Computed values

According to r²SCAN+D3(BJ)-ATM, GaMoO4F in P4/nmm (at 4 GPa) has a volume per atom of 13 Å^3/atom.

According to PET-OMAD-S (machine-learned potential), Ti3GaB4 in Pmmm has a bulk modulus B0 of 186 GPa.

At the r²SCAN+D4 level, BiSbSeTe2 in C2/m (remark: doubtful: it includes the strain energy of another functional's geometry) shows an enthalpy of formation of -0.3 eV atom⁻¹.

According to LDA, CsSbSTe in R3m has a CBM effective mass of 0.15 m_0.

At the r2SCAN level, La2InGe in Amm2 shows a length of lattice vector a of 4.321 Å, a lattice parameter b of 4.722 Å, a c-axis lattice parameter of 11.77 Å, a volumetric mass density of 6.435 g/cm^3 and an average nearest-neighbor distance of 3.040 Å.

At the PET-MAD-S 1.6 (machine-learned potential) level, stannite Cu2ZnGeSe4 in I-42m (-3.6% uniaxial strain along [100]) shows a lowest Γ-point phonon frequency excluding acoustic modes (imaginary reported as negative) of 61.52 cm^-1.

According to SCAN+rVV10, Sr2Au3Ga in Pmm2 has a density of states N(E) averaged over approximately EF ± 0.4 eV of 0.492 states/eV per atom.

At the PET-OMAD-S (machine-learned potential) level, LaPt3Al2 in P6/mmm (+6.75% shear, axes [0001] and [11-20]) shows a lowest Γ-point phonon frequency excluding acoustic modes (imaginary reported as negative) of -34.80 cm^-1.